PaTiCl6 (#12) by r2SCAN+U+rVV10 -> in-plane electron effective mass 3.0 m_0, n-type DOS effective mass 7.5 m_0, conduction band effective density of states N_c at 300 K 5.1e+20 cm⁻³, ΔE to next CB (same spin) 0.02 eV, spin splitting between the conduction band edges 0.47 eV, hole mass 33 m_0
Tl2ReO2F4 (C2/m) by HSE06 hybrid DFT -> calculated VBM–CBM gap 3.2 eV
RbNa2PS4 (#114) by r2SCAN+rVV10 -> heat of formation -1.1 eV per atom
Cs5PdO2Se (#123) by HSE06 hybrid DFT -> calculated bandgap E_g for a single spin orientation 2.75 eV
MgAg7Zn5 (#44) by r2SCAN meta-GGA -> heat of formation 0.0 eV per atom
K2C2O4 (#55) by r2SCAN meta-GGA -> m_e*[001] 1.1 m_0, a-axis electron effective mass 1.6 m_0, effective mass of electrons along the crystallographic b axis 2.5 m_0
LiCdNbO4 (#63) by r2SCAN shifted to the HSE06 gap -> long-wavelength index of refraction 1.93, electronic dielectric constant 3.72, index of refraction n for 589 nm light 1.97, birefringence Δn at long wavelengths 0.057, optical birefringence at 589 nm 0.059, Abbe number V_d 37
FrRb2Au3P2 (#166) by r2SCAN+rVV10 -> NN Au–P separation 2.40 Å, NN Rb–P separation 3.42 Å, NN Fr–Au separation 3.84 Å
CoP4O12 (#2) by r2SCAN+U -> Curie point T_c 41 K, molecular-field ordering temperature 64 K, Weiss temperature -81 K, energy width of the spin-wave spectrum 13 meV
ZrMnCoP2 (I-4m2) by r2SCAN meta-GGA -> bulk modulus 213 GPa
K2USe3 (C2/m) by r2SCAN+rVV10 -> magnetic moment 0.3 μ_B/atom
GdBiSe3 (#160) by r2SCAN+rVV10 -> absolute local spin moment on Gd including SOC 6.95 Bohr magnetons
CsAgCu2I4 (#23) by r2SCAN+rVV10 shifted to the HSE06 gap -> long-wavelength index of refraction 2.00, electronic dielectric constant 4.01, index of refraction n for 589 nm light 2.08, birefringence Δn at long wavelengths 0.093, optical birefringence at 589 nm 0.093, Abbe number V_d 18
Sc3Zr2Cu3 (Immm) by r2SCAN meta-GGA -> colour parameter L* 78, colour parameter a* -1, CIE 1976 b* coordinate 9, colour coordinate C* (CIELAB) 9
Sr3Co4Si4 (#217) by r2SCAN meta-GGA -> bulk modulus 72 GPa
Hf2NbB2 (P4/mbm) by r2SCAN meta-GGA -> DOS at E_F 0.73 per eV per atom